crystal, space group, functional, result
La3Cu4, Cmcm, r2SCAN meta-GGA, average atomic basin volume of lanthanum from Bader analysis 25.0 Å3; average atomic basin volume of copper from Bader analysis 19.7 Å3
orthorhombic GePdSr2, Amm2, r2SCAN meta-GGA, bulk modulus K 40 GPa
monoclinic C3Ga3Mn4Ti2, C2/c, r2SCAN meta-GGA, magnetic moment 0.85 Bohr magnetons per atom
triclinic Co3Fe4O24P6, P-1, r2SCAN+U shifted to the HSE06 gap, photon energy at which the direct absorption coefficient reaches 1 μm⁻¹ 3.16 eV; calculated onset energy in excess of the band gap Eg 0.41 eV; photon energy at which the direct absorption coefficient reaches 10 μm⁻¹ 3.75 eV; direct absorption coefficient at 589 nm 0.00 per μm; maximum theoretical PV efficiency for a 0.5-micrometer-thick absorber (direct absorption only) 3.9 %
tetragonal Pd2RhTi, P4/mmm, r2SCAN meta-GGA, volume-specific absorption cross-section σ_abs/V of a small sphere in H₂O (400–700 nm) 7.8 μm²/μm³; volume-specific absorption cross-section σ_abs/V of a small sphere in H₂O (700–1350 nm) 2.3 μm²/μm³
monoclinic CaCd2Cs2Se4, C2/m, r2SCAN+rVV10, E(VB) − E(VB−1) 0.03 eV
orthorhombic FePt3V2, Cmmm, r2SCAN meta-GGA, main component Vzz of the EFG tensor at V -1.98 ×10²¹ V/m²; electric field gradient asymmetry η at the vanadium nucleus 0.17; magnitude of the V quadrupole coupling constant 2.49 MHz; highest ν_NQR(V) 0.531 MHz; main component Vzz of the EFG tensor at Fe 0.63 ×10²¹ V/m²; electric field gradient asymmetry η at the iron nucleus 0.86
hexagonal Bi2Eu3Na3Sb, P-62m, r2SCAN+rVV10, mean net atomic charge of Na from Bader analysis 0.77 e; mean net atomic charge of Eu from Bader analysis 1.24 e; mean net atomic charge of Bi from Bader analysis -1.96 e; mean net atomic charge of Sb from Bader analysis -2.10 e